crystal, functional, remark, distance to the nearest Cu atom (at the easiest hop's saddle) [Å], height above the clean surface's outermost atom (at the easiest hop's saddle) [Å], Bader charge (at the easiest hop's saddle) [e], magnitude of its Hirshfeld spin moment (at the easiest hop's saddle) [μB]
one adsorbed Ni atom on a (111)-oriented Cu substrate compressed by 3% along both in-plane directions, r2SCAN+rVV10, functionals disagree on its spin, 2.29, 1.80, 0.14, 1.06